1. Al2GaAs3 in Cm, No. 8: DFT-PBEsol energy relative to the Cm ordering with 39% unlike pairs 0.800 meV/atom
2. Al2GaN3 in Cm, No. 8, Cm order with 50% unlike pairs: DFT-PBE energy relative to the Cm ordering with 39% unlike pairs -1.575 meV/atom